DFT results

OsSb2 (Pnnm), (100) surface, 6.0 Å film | LDA | electron work function: 4.65 eV
orthorhombic HfIrSi₂(100) (Pmn2₁), 4.0 Å thick layer | GGA-PBE | electron work function: 4.51 eV
KTl2Bi (Fm-3m), (110) surface, 11.5 Å film | GGA-PBE (remark: doubtful) | electron work function: 3.01 eV
Mo2Se2TeS, Sn substituting for Mo (next to 2 Mo, 2 S, 3 Se and 1 Te) in a sheet, 1 in 12 | optB88-vdW (remark: doubtful) | electron work function: 5.14 eV
tetragonal Co₂IrPt(100) (I4̄m2), 3.7 Å thick layer | GGA-PBEsol | electron work function: 5.20 eV
B2 RuTi(110), 13.1 Å thick layer | LDA | electron work function: 4.70 eV
orthorhombic HfN₃TiZr(010) (Imm2), 6.7 Å thick layer | GGA-PBE | electron work function: 2.42 eV
LiFe2ZnAs2 (Pmma), (110) surface, 3.8 Å film | GGA-PBEsol (remark: doubtful) | electron work function: 4.39 eV
orthorhombic Mo₂NbW(010) (Cmm2), 9.1 Å thick layer | r²SCAN | electron work function: 4.60 eV
tetragonal Ge₂W(001) (I4/mmm), 8.2 Å thick layer | GGA-PBEsol | electron work function: 4.60 eV
orthorhombic AsGaNi₂(100) (Pmn2₁), 10.4 Å thick layer | GGA-PBE | electron work function: 4.64 eV
hexagonal AsCo₂I(112̄0) (P6̄m2), 5.4 Å thick layer | GGA-PBE | electron work function: 4.79 eV
eta-AuSn₄(001) (Ccce), 9.7 Å thick layer | r²SCAN | electron work function: 4.47 eV
L12 Fe₃Pt(111) (Pm3̄m), 4.2 Å thick layer | GGA-PBEsol | electron work function: 4.90 eV
Ag₂GeLi, (110) thin film, approximately 9 Å thick, with In on the outermost Ag sites | SCAN | electron work function: 3.82 eV
NbWGe2Si2, (100) film, about 12 Å thick (on the ordered crystal's own axes) | LDA | electron work function: 4.45 eV